DFT results

GaIn2AlN4 in Cmmm by DFT-PBEsol => computed band gap 0.7 eV
AlGaAs₂ in #12, keeping the GaAlP₂ lattice by DFT-HSE06 => computed smallest direct gap 1.036 eV
Ti₂Hf₂Se₃S₅ in #1 by DFT-HSE06 => computed band gap 0.8 eV
ZnRhV in #129 by optB88-vdW => density of states within about 0.4 eV of the Fermi level 0.701 states/eV per atom
Cd3HgSSe2Te in Cm by DFT-PBEsol => transverse speed of sound in a polycrystal 1.572 km/s, elastic Debye temperature 172.1 K
HgNaSbS₄ in #82 by PET-MAD-S 1.6+D3(BJ) (machine-learned potential) => lowest optical phonon at the zone centre (negative if imaginary) 32.95 cm⁻¹
Ga₂SbS₄ in #87, biaxially strained by +2.4% in the (001) plane, cell otherwise fixed by DFT-r2SCAN (remark: without LO-TO splitting) => highest zone-center phonon 390 cm-1
SnCdAg₂Se₃S in #6 by DFT-PBEsol => bulk modulus 51 GPa
SnMgSeO₆ in #149 by SevenNet-0+D3(BJ) (machine-learned potential) => formation energy -1.5 eV/atom
M'-yttrium tantalate in #13, -0.5% biaxial strain parallel to (010) by DFT-r2SCAN => lowest optical phonon at the zone centre (negative if imaginary) 120.5 cm⁻¹, mean electronic relative permittivity 4.300, long-wavelength refractive index (mean over directions) 2.074
TaSn₂ScO₆ in #38 by DFT-PBEsol => volume 14 Å³/atom
BaZn2Bi2 in Fmmm by rev-vdW-DF2 => computed band gap 0.0 eV